Simulation summary

Formula, System, Theory, Remark, Energy of the transition state relative to the neutral site alone and a free H atom [eV]
an O vacancy near the interface of amorphous SiO2 on amorphous InGaZnO4 (model 2), "5.4 Å into the amorphous SiO2 from interface 1, total charge 0, reaction: Si-Si + a free H atom → Si• + H-Si, or a bridge of H", DFT-HSE06, one path at one site in one model; a doubtful saddle; no saddle lies above both ends; not checked against measurements, 0.21